Computed values

compound	symmetry	case	theory	remark	result	experiment
L12 Pt3Cr	Pm-3m, cubic	-	DFT (r2SCAN)	-	density of states within about 0.4 eV of the Fermi level 1.093 states/eV per atom; spin polarisation near the Fermi level 50.18 %; largest spin moment on one atom 3.183 μB	ordered moment = 2.22 μB (for Cr, 300 K, ordered alloy)
La2Pt4NiGa3	C222	-	hybrid DFT (HSE06)	-	density of states within about 0.4 eV of the Fermi level 0.414 states/eV per atom	-
MnP-type PtSi	-	In_Pt, 1-in-16 replacement	DFT-PBEsol	doubtful	substitution energy 3.57 eV	-
Zn6Au3Ca2	P31m, trigonal	Au_i^0, 33-atom simulation cell	v2-sregTM	-	density of states within about 0.4 eV of the Fermi level 0.390 states/eV per atom	-
NiRh4Si2(0001) surface	R-3m, rhombohedral	13.1 Å thick film	r2SCAN+rVV10	-	work function 4.49 eV	-
Pb2Se5	P1, triclinic	-	DFT (r2SCAN)	-	calculated widest gap near the Fermi level 0.366 eV; calculated gap between filled and empty levels 0.366 eV	-
MgCdZn2Te4	R3m	(11-20) surface, 11.0 Å film	r2SCAN+D3(BJ)-ATM	doubtful: it includes the strain energy of another functional's geometry	surface energy 0.38 J/m2	-
Ni2PtPdSi4	Pm, monoclinic	-	DFT-PBEsol	-	bulk modulus 186 GPa	-